Calculated properties

Al<sub>3</sub>InP<sub>2</sub>As<sub>2</sub> (space group R3m), (11-20) surface plane, thickness t = 4.0 Å | r2SCAN | surface formation energy: 0.7 J/m^2
NbYAsO (space group P4/nmm), (1 0 0) surface plane, thickness t = 3.9 Å | PBEsol | surface formation energy: 1.4 J/m^2
In<sub>3</sub>Ag<sub>8</sub>Sr<sub>3</sub> (space group C2/m), neutral Sr monovacancy (17-fold site), 28-atom supercell | PBEsol | DOS within ~0.4 eV of E<sub>F</sub>: 0.426 states/eV per atom
NiRh<sub>4</sub> (space group I4/m) | r2SCAN | ΔH<sub>f</sub>: 0.0 eV atom⁻¹
AlPdSrBa (space group R3m), Zn on the Al site, 1 of 7 replaced | r2SCAN | cell parameter a: 4.450 Å | unit-cell parameter c: 25.75 Å | average distance from the dopant site to its 3 nearest neighbors: 2.638 Å | volumetric strain based on volume per atom: -0.433 %
ScInAl2N4 (space group P3m1), neutral In vacancy, 32-atom cell | r2SCAN (remark: doubtful) | largest on-site spin moment: 0.509 μB
In<sub>2</sub>NaI<sub>3</sub> (space group Immm), (0 0 1) surface plane, thickness t = 7.2 Å | PBEsol | surface formation energy: 0.2 J/m^2
Co<sub>3</sub>MnSe<sub>4</sub> (space group P-43m), neutral Se on the Co site, 32-site supercell, all Δμ = 0 relative to the elemental phases | PBEsol | formation enthalpy: 1.5 eV
Pt<sub>4</sub>Rh<sub>4</sub>W (space group I4/mmm), (1 1 0) surface plane, thickness t = 11.5 Å | r2SCAN | DOS within ~0.2 eV of E<sub>F</sub>: 0.972 states/eV per atom
Pd<sub>2</sub>Te<sub>3</sub> (space group R-3m), (10-11) surface plane, thickness t = 14.3 Å | BEEF-vdW | DOS within ~0.2 eV of E<sub>F</sub>: 0.484 states/eV per atom
TaHfC<sub>2</sub> (space group P4/nmm), (1 0 1) surface plane, thickness t = 9.0 Å | SevenNet-l3i5 (machine-learned potential) | surface formation energy: 3.4 J/m^2
In<sub>2</sub>BaS<sub>2</sub>Se<sub>2</sub> (space group Cccm), neutral Ba on the In site, 28-site supercell, all Δμ = 0 relative to the elemental phases | AM05 (remark: doubtful: it includes the strain energy of another functional's geometry) | formation enthalpy: -0.8 eV